compound, symmetry, functional, result
LaFeO3, P4mm, r2SCAN+U, per-atom electron population of the occupied La(5d) states 1.1; occupied La 5d band center relative to the valence band maximum -3.27 eV; per-atom electron population of the occupied La(4f) states 0.2; occupied La 4f band center relative to the valence band maximum -2.37 eV; per-atom electron population of the occupied Fe(3d) states 5.7; occupied Fe 3d band center relative to the valence band maximum -5.42 eV
Hf2Co2Ir, P4/mbm, DFT-r2SCAN, Co-site μ_spin magnitude (incl. SOC) 0.92 μB
La2Y2In, R-3m, DFT-r2SCAN, interband imaginary permittivity ε″ at 3 eV 8.7; interband imaginary permittivity ε″ at 5 eV 4.7
CrZnAl2, I4/mmm, DFT-r2SCAN, Bader volume averaged over Cr sites 14.8 Å3; Bader volume averaged over Zn sites 16.0 Å3; Bader volume averaged over Al sites 13.8 Å3